DFT results

Bis(cyclopentadienyl)dihydridomolybdenum adsorbed on a full inhibitor layer of acetic acid (bound by AcOH + OH* → C2H3O2* + H2O; 5.4 per nm²) on amorphous Al2O3 with 7.2 OH per nm² (1.11 nm² cell) was studied in transition-state theory on optB88-vdW//r2SCAN+rVV10 (remark: not checked against measurements; one patch of a glass that a learned potential made; the reference layer relaxed to a lower form; the slab has a lower form; with estimated vibrations), where its Arrhenius activation energy of molecular desorption at 250 °C equals 0.67 eV, its log10[k_des,mol (s⁻¹)] at 150 °C equals 9.0, its log10[k_des,mol (s⁻¹)] at 250 °C equals 10.5 and its log10[k_des,mol (s⁻¹)] at 350 °C equals 11.6. Within r2SCAN+rVV10, one Xe atom in organosilicate glass (SiCOH) with 25% of its bridges as Si-CH2-Si (Si32C16O48H32 model) (remark: not checked against measurements; the glass is a bond-switching model) is found to have a median E_a for permeation (highest transition state on the easiest route through the glass vs. the free gas, n = 5 cells) of 1.41 eV, a ZPE-corrected permeation barrier (highest point on the lowest-barrier path through the glass, relative to the free gas, median of 5 cells) of 1.43 eV, an overall diffusion barrier along the optimal minimum-energy path (MEP) through the glass, referenced to the lowest-energy site (5-cell median) of 1.61 eV and a diffusion barrier height ΔE‡ + ΔZPE (highest point of the easiest path through the glass minus the lowest site, median of 5 cells) of 1.62 eV. Within RPBE ΔSCF on r2SCAN+rVV10 geometries, a Co atom (bonded to 3 C and N, and to Si of the surface) of intact adsorbed Co(CO)3(NO) on clean Si-Co-Si trilayer-terminated CoSi2(111) (coverage 0.91 per nm²) (remark: not checked against measurements; at best metastable, as a reacted form is lower; less sure for a transition metal in a compound) is found to have a work-function-corrected Co 2p3/2 binding-energy shift (φ of the adsorbate-free surface added) relative to Co coordinated by N and 3 C in the free Co(CO)3(NO) molecule of -2.67 eV. CuAuSn (space group I4/mmm) (r2SCAN structure) was studied in HSE06, where its G/A (ballistic) across (001) equals 0.527 ×10¹⁵ S/m², its G/A (ballistic) across (100) equals 0.771 ×10¹⁵ S/m², its G/A (ballistic) across (110) equals 0.745 ×10¹⁵ S/m², its G/A (ballistic) across (101) equals 0.771 ×10¹⁵ S/m² and its G/A (ballistic) across (111) equals 0.747 ×10¹⁵ S/m². Within transition-state theory on r2SCAN+rVV10, the reaction O-H* + Hf(OtBu)4 → O-Hf(OtBu)3* + tBuOH (Hf(OtBu)4 = tetrakis(tert-butoxo)hafnium) at a full inhibitor layer of butylphosphonic acid (bound by BuPO3H2 + OH* → PC4H10O3* + H2O; 3.4 per nm²) on amorphous SiO2 with 4.1 OH per nm² (1.45 nm² cell, gas at 10 Pa) (remark: not checked against measurements; crowded by its periodic images; from a constrained structure, not a true saddle; one patch of a glass that a learned potential made; other bonds change too; the slab has a lower form; with estimated vibrations) is found to have a log10 of the attempt frequency for reaction from the adsorbed state in s⁻¹ at 250 °C of 8.7 and a log10[k(250 °C)/s⁻¹] for the adsorbed precursor state reacting of -55.8. Within r2SCAN, cobalt segregated at the Ru(0001)∥N-terminated WC-type TaN(0001) coincidence interface (one solute atom per 1.01 nm², matched at 16:13 surface cells, rotated by 13.9°, TaN strained by 2.2% and 2.2%) (remark: this method missed its lab check; an idealized interface, with no sites tried inside the TaN; the fracture surfaces are metastable) is found to have a solute-induced change in the work of separation per solute atom in the Rice-Wang model, solute on the TaN side after fracture (negative = embrittling) of 0.01 eV and a segregation-induced change in W_sep per unit area (solute staying on the TaN fracture surface) of 0.00 J/m². Within RPBE//rev-vdW-DF2, the CCHCHCHCHCC + O → CCCHCHCHCC + OH reaction with all species adsorbed on Mo(110) (remark: not checked against measurements) is found to have a surface reaction energy ΔE, each adsorbate in its own cell of 0.94 eV. the gas-phase ion-pair formation e⁻ + Me2SO → CH3SO⁻ + CH3⁺ + e⁻ (parent molecule: dimethyl sulfoxide) was studied in B2GP-PLYP-D3(BJ)//ωB97X-D3(BJ) (remark: not checked against measurements), where its thermodynamic energy threshold E_thr at 0 K equals 10.98 eV. gaseous BiCl2(OEt) was studied in PBE0-D3(BJ), where its R(Bi-Cl), central atom-ligand equals 2.439 Å, its R(Bi-O), central atom-ligand equals 2.026 Å, its IAO charge on the central Bi equals 1.26 e and its central-atom Bi charge from Bader charge analysis equals 1.65 e. An In atom (bonded to 6 O at 2.10 to 2.25 Å) in low-density amorphous InGaZnO4 (4.75 g/cm³) (defect-free, quenched sample 6) was studied in LAK on r2SCAN geometries (remark: such values missed their lab check, which had only other elements; a learned potential made the glass), where its ¹¹⁵In quadrupole coupling C_Q (eQV_zz/h) equals -157 MHz. Within optB88-vdW//r2SCAN+rVV10, the reaction [CH3O3S]* + MoCl5 → Cl* + [CH3O3S]MoCl4 at a full inhibitor layer of methanesulfonic acid (bound by MeSO3H + NH2* → CH3SO3* + NH3; 3.4 per nm²), less one molecule per cell, on a-Si3N4 surface bearing 4.3 NH2 groups and 4.3 NH groups per nm² (1.16 nm² cell) (remark: not checked against measurements; its edge-sharing tetrahedra may be unusually reactive; one patch of a glass that a learned potential made; the slab has a lower form) is found to have a reaction energy from the separated reactants to the adsorbed products of -0.29 eV and an E(separated products) − E(separated reactants) of 0.51 eV. Within scalar-relativistic r2SCAN, an isolated B⁰–In⁰ atom pair (lowest electronic state found, classical scattering by the repulsive part of the potential, In striking B at rest, by laboratory energy) (remark: not checked against measurements) is found to have a nuclear contribution to the stopping cross section at 1162 eV of 468 eV Å², a nuclear contribution to the stopping cross section at 3486 eV of 792 eV Å², a nuclear contribution to the stopping cross section at 11621 eV of 1230 eV Å² and a nuclear contribution to the stopping cross section at 34864 eV of 1560 eV Å². Within B2GP-PLYP-D3(BJ)//ωB97X-D3(BJ), the reaction B2(OH)4(g) + e⁻ → B(OH)2⁺(g) + B(OH)2⁻(g) + e⁻ (parent molecule: tetrahydroxydiboron) (remark: not checked against measurements) is found to have a thermodynamic energy threshold E_thr at 0 K of 10.65 eV. an isolated pair of neutral F and Cr atoms (lowest electronic state found, head-on collision, by centre-of-mass energy) was studied in scalar-relativistic Hartree-Fock (remark: not checked against measurements), where its distance of closest approach at 1000 eV equals 0.3873 Å and its distance of closest approach at 3000 eV equals 0.2397 Å. WCl3 on Si-terminated tetragonal WSi2(112) was studied in r2SCAN+rVV10//rev-vdW-DF2 (remark: the same calculation in rev-vdW-DF2 missed its lab check on binding energies), where its ΔG_ads (harmonic approximation, 200 °C, 10 Pa) equals -3.90 eV, its ΔG_ads (harmonic approximation, 300 °C, 10 Pa) equals -3.62 eV and its ΔG_ads (harmonic approximation, 400 °C, 10 Pa) equals -3.34 eV. Within rev-vdW-DF2, an ordered monolayer of the carboxylic acid C12H24O2 (R-COOH → RCOO* + ½ H2, R = undecyl) on pristine Cu(111) (4.55 molecules per nm², 1 per cell) (remark: not checked against measurements) is found to have an average reaction energy per adsorbate (uncoated surface and gas as reference, negative = favourable) of -1.46 eV, an areal reaction energy ΔE/A (uncoated surface and gas as reference, ΔE < 0 favorable) of -6.7 eV/nm² and a surface work function prior to functionalisation of 5.06 eV. Within CCSD(T)//PBE0-D3(BJ), the gas-phase reaction Ag(dmp) → Ag + dmp (dmp: 3-dimethylaminopropyl) (remark: not checked against measurements) is found to have a bond dissociation enthalpy at 298 K of 187.0 kJ mol⁻¹. Within optB86b-vdW on r2SCAN geometries, migration of the lithium interstitial in TaC (tantalum carbide) (space group #225) (remark: not checked against measurements) is found to have an E_m (3D) of 1.88 eV and a highest saddle-point energy along the Li diffusion path relative to bulk Li of 6.26 eV. Within r2SCAN + T-matrix and Boltzmann transport, Na on Ga's site in zinc-blende GaAs (space group F-43m) (charge -2, no free-carrier scattering) (remark: this method missed its lab check on dopants that give free carriers; the defect's scattering is probably a little low) is found to have a n_defect for a 10% reduction in κ_L at 300 K of 3.4e+18 per cm³ and a n_defect for a 50% reduction in κ_L at 300 K of 7.7e+19 per cm³. Within HSE06 (partly with r2SCAN force constants) + T-matrix and Boltzmann transport, a vacancy on Sb's site in AlSb (space group F-43m) (charge +3, no free-carrier scattering, 1e20 defects/cm³) (remark: the same calculation in r2SCAN missed its lab check on dopants that give free carriers; the defect's scattering is probably a little low; a lower structure may have been missed; this charge state may not be the stable one) is found to have a κ_ph at 300 K for a 20 nm phonon-boundary scattering length of 3.26 W/mK, a κ_ph at 300 K for a 100 nm phonon-boundary scattering length of 5.42 W/mK and a κ_ph at 300 K for a 1000 nm phonon-boundary scattering length of 8.33 W/mK. Aluminum on the silicon site (Al_Si) in Si2CN4 (silicon carbodiimide nitride) (space group #41) was studied in DD-RSH-CAM (remark: a lower state may be missing; this method missed its lab check on levels), where its E_ZPL (electron capture, initial charge 0) equals 5.91 eV, its d_FC (electron capture, initial charge state 0) equals 0.70 eV, its ⟨ħω⟩ (e⁻ capture, initial q = 0) equals 93 meV, its Huang–Rhys factor (lower bound) for electron capture in the 0 charge state equals 7.5, its classical electron capture barrier ΔE_b (initial charge 0) equals 9.66 eV and its PL peak position for radiative electron capture by the 0 charge state equals 5.21 eV. Within transition-state theory on optB88-vdW//r2SCAN+rVV10, the reaction MoCl5 → MoCl5* (between the inhibitors) at a full inhibitor layer of aniline (bound by aniline → C6H6N* + ½ H2; 4.5 per nm²) on bare TiN(100) (1.78 nm² cell, gas at 10 Pa) (remark: not checked against measurements; from a constrained structure, not a true saddle; the top may be a constrained point on the way into the layer; with estimated vibrations) is found to have a log10 of the back-reaction rate constant in s⁻¹ at 400 °C of 1.6. Within PBEsol (partly with r2SCAN force constants) + T-matrix and Boltzmann transport, magnesium on the hafnium site (Mg_Hf) in monoclinic hafnium oxide (charge -2, no free-carrier scattering, 1e20 defects/cm³) (remark: the same calculation in r2SCAN missed its lab check on dopants that give free carriers; the host's anharmonic force constants fit less well than usual) is found to have an average phonon-defect scattering rate at 1.5 THz due to the mass difference only of 0.79 ns⁻¹, an average phonon-defect scattering rate at 2 THz due to the mass difference only of 2.4 ns⁻¹, an average phonon-defect scattering rate at 3 THz due to the mass difference only of 13 ns⁻¹, an average phonon-defect scattering rate at 4 THz due to the mass difference only of 38 ns⁻¹, an average phonon-defect scattering rate at 6 THz due to the mass difference only of 51 ns⁻¹ and an average phonon-defect scattering rate at 8 THz due to the mass difference only of 19 ns⁻¹. Within r2SCAN+rVV10, the reaction Si-H* + Si2Cl6 → Si-Si(SiCl3)Cl2* + HCl (ligand exchange on a hydrogen-ended surface; SiCl3 = trichlorosilyl) on Si(111), with one H on each top Si atom (1.15 nm² cell) is found to have an outward dipole moment of the cell at the transition state relative to the unreacted surface of -0.36 e Å, a Hirshfeld partial charge of the reacting H at the TS of -0.03 e, a Hirshfeld partial charge of the reacting Cl at the TS of -0.13 e and an outward dipole moment change Δμ per cell after the reaction step, relative to the surface before it, excluding any gas-phase product of -0.26 e Å.